Computed values

Formula & Space group & System & Theory & Acceptor CTL w.r.t. VBM [eV] & Ionization energy of the deepest defect level, measured from the nearer band edge [eV] \\
\hline
ordered In0.75Ga0.25P & P-43m, no. 215 & Fe incorporated on the In sublattice (Fe(In)) & r2SCAN, against HSE06's band edges & 0.87 & 0.70 \\